First-principles data

- Ti6AlSn [P4/mmm, tetragonal]: HSE06 hybrid DFT D(E) averaged from about 0.2 eV below to about 0.2 eV above EF 0.767 states/eV per atom
- VCo [Pm-3m, cubic]: DFT-LDA D(E) averaged from about 0.2 eV below to about 0.2 eV above EF 1.573 states/eV per atom, mean magnitude of the group velocity on the Fermi surface 2.405 10⁵ m/s, spin polarisation of the electronic states near the Fermi level 24.65 %, highest spin moment of any atom 0.980 Bohr magnetons
- Al4Pt2GaSi [P-6m2]: HSE06 hybrid DFT D(E) averaged from about 0.2 eV below to about 0.2 eV above EF 0.253 states/eV per atom
- Y2ZnAl [Fm-3m, cubic]: vdW-DF3-opt1 D(E) averaged from about 0.2 eV below to about 0.2 eV above EF 0.639 states/eV per atom, mean magnitude of the group velocity on the Fermi surface 3.528 10⁵ m/s
- Rh5Sn3 [Cmmm, orthorhombic]: HSE06 hybrid DFT D(E) averaged from about 0.2 eV below to about 0.2 eV above EF 0.385 states/eV per atom
- Ti2WAl3 [R-3m, rhombohedral]: HSE06 hybrid DFT D(E) averaged from about 0.2 eV below to about 0.2 eV above EF 0.475 states/eV per atom
- BaZnSnSi2 [I-4m2, tetragonal]: DFT-LDA D(E) averaged from about 0.2 eV below to about 0.2 eV above EF 0.410 states/eV per atom
- Sc3Ru3BP2 [P-62m, hexagonal]: HSE06 hybrid DFT D(E) averaged from about 0.2 eV below to about 0.2 eV above EF 0.147 states/eV per atom
- PdGa2 [Fm-3m, cubic]: r2SCAN meta-GGA D(E) averaged from about 0.2 eV below to about 0.2 eV above EF 0.349 states/eV per atom, mean magnitude of the group velocity on the Fermi surface 11.65 10⁵ m/s
- InAl3P3Bi [P3m1], at 1.5 GPa: DFT (PBEsol) D(E) averaged from about 0.2 eV below to about 0.2 eV above EF 0.118 states/eV per atom
- Hf2WPd [P4/mmm, tetragonal], +4.5% uniaxial strain parallel to [110]: TPSS D(E) averaged from about 0.2 eV below to about 0.2 eV above EF 0.743 states/eV per atom, mean magnitude of the group velocity on the Fermi surface 3.929 10⁵ m/s
- TiZnIn2 [P4/mmm]: r2SCAN meta-GGA D(E) averaged from about 0.2 eV below to about 0.2 eV above EF 0.312 states/eV per atom
- ZrNb3C2N2 [P4/mmm, tetragonal]: r2SCAN+SOC D(E) averaged from about 0.2 eV below to about 0.2 eV above EF 0.376 states/eV per atom
- Ca2BiSb2 [Immm, orthorhombic], (100) biaxial strain, ε = -2.4%: PBEsol+D3(BJ) D(E) averaged from about 0.2 eV below to about 0.2 eV above EF 0.381 states/eV per atom, strain energy per atom 6.674 meV atom⁻¹, mean in-plane normal stress in the tension-positive convention -1.605 GPa
- LaGe2Al2 [I4/mmm, tetragonal]: vdW-DF3-opt2 D(E) averaged from about 0.2 eV below to about 0.2 eV above EF 0.439 states/eV per atom
- Ti2NbZn [I4/mmm, tetragonal]: DFT-LDA D(E) averaged from about 0.2 eV below to about 0.2 eV above EF 1.056 states/eV per atom, mean magnitude of the group velocity on the Fermi surface 2.817 10⁵ m/s
- PtAl7 [P-1, triclinic]: DFT (PBEsol) D(E) averaged from about 0.2 eV below to about 0.2 eV above EF 0.332 states/eV per atom, polycrystalline shear modulus in the Voigt-Reuss-Hill approximation 49.96 GPa, E_VRH 130.1 GPa, VRH Poisson's ratio 0.302, vL (polycrystal) 5.845 km s⁻¹, transverse sound velocity vt of the polycrystalline aggregate 3.112 km s⁻¹
- SrRh2B2N [I4/mmm]: HSEsol D(E) averaged from about 0.2 eV below to about 0.2 eV above EF 0.136 states/eV per atom, polycrystalline shear modulus in the Voigt-Reuss-Hill approximation 76.58 GPa, E_VRH 203.9 GPa, elastic stiffness coefficient c11 254.0 GPa, elastic stiffness coefficient c12 202.2 GPa, elastic stiffness coefficient c13 133.1 GPa
- TaPd2Pt [P4/mmm], on the lattice of VPd2Pt: DFT (PBEsol) D(E) averaged from about 0.2 eV below to about 0.2 eV above EF 1.321 states/eV per atom, mean magnitude of the group velocity on the Fermi surface 2.475 10⁵ m/s
- MoB [I41/amd], +2.25% shear strain between [110] and [001]: HSE06 hybrid DFT D(E) averaged from about 0.2 eV below to about 0.2 eV above EF 0.260 states/eV per atom, strain energy per atom 3.849 meV atom⁻¹, shearing stress 5.431 GPa
- Hf4InGaO2 [P-6m2]: r2SCAN meta-GGA D(E) averaged from about 0.2 eV below to about 0.2 eV above EF 0.529 states/eV per atom
- Mg3TiAg4 [P4/mmm, tetragonal]: r2SCAN+D3(BJ)-ATM D(E) averaged from about 0.2 eV below to about 0.2 eV above EF 0.565 states/eV per atom
- ordered Be2Si0.5Ge0.5 [R-3m, rhombohedral]: LAK D(E) averaged from about 0.2 eV below to about 0.2 eV above EF 0.106 states/eV per atom
- TiMo2 [P4/nmm]: DFT-LDA D(E) averaged from about 0.2 eV below to about 0.2 eV above EF 1.048 states/eV per atom
- In3AlPSb3 [P3m1], on the lattice of In3AlPAs3: DFT (PBEsol) D(E) averaged from about 0.2 eV below to about 0.2 eV above EF 0.128 states/eV per atom
- AlSnSbTe4 [R3m]: optB88-vdW D(E) averaged from about 0.2 eV below to about 0.2 eV above EF 0.077 states/eV per atom
- Ag2HgPbTe4 [I-42m, tetragonal]: DFT-LDA D(E) averaged from about 0.2 eV below to about 0.2 eV above EF 0.240 states/eV per atom
- NbPt2Ge3 [Pm, monoclinic]: HSE06 hybrid DFT D(E) averaged from about 0.2 eV below to about 0.2 eV above EF 0.289 states/eV per atom
- TiNbCN [P21/m]: r2SCAN+D3(BJ)-ATM D(E) averaged from about 0.2 eV below to about 0.2 eV above EF 0.315 states/eV per atom
- PtSnSb [Pmn2_1, orthorhombic]: HSE12s D(E) averaged from about 0.2 eV below to about 0.2 eV above EF 0.279 states/eV per atom
- CoNiSi2 [Pmn2_1, orthorhombic]: DFT (PBEsol) D(E) averaged from about 0.2 eV below to about 0.2 eV above EF 0.334 states/eV per atom
- Hf2NbAl [P4/mmm, tetragonal], lattice fixed to that of Hf2ZrAl: HSE06 hybrid DFT D(E) averaged from about 0.2 eV below to about 0.2 eV above EF 0.585 states/eV per atom, mean magnitude of the group velocity on the Fermi surface 4.005 10⁵ m/s